Computed values

Task: estimate the rev-vdW-DF2 result for the band of the Si-H stretch of SiH bonded to two Si (one mode per cell) at the reacting site after the step H* + H* → H2(g) (with both atoms from the first of two neighbouring top atoms that aren't dimerised (SiH-H and SiH-H); each site atom also has an outer H) on H-covered Si(001)-2×1 (2.4 nm² cell) (remark: the product may have lower forms).
Answer: d_avg of the bonds involved in the stretching mode 1.505 Å

Task: estimate the PBEsol result for the band of the antisymmetric Si-F stretch of F bonded to Si (one mode per cell) on amorphous SiO2 with 4.1 F per nm² (1.5 nm² cell) (remark: one small patch, and a learned potential made the glass).
Answer: d_avg of the bonds involved in the stretching mode 1.576 Å

Q: What does PBEsol give for the band of the N-H stretch of weakly hydrogen-bonded NH bonded to two Si (mixed with the N-H stretch of hydrogen-bonded NH bonded to two Si; one mode per cell) at the reacting site after the step Mo(CO)6 → Mo(CO)5* + CO on (0001) face of beta-Si3N4 carrying 6.0 NH2 sites and 6.0 NH sites per nm² (1.5 nm² cell) (remark: the product may have lower forms)?
A: The d_avg of the bonds involved in the stretching mode is 1.029 Å.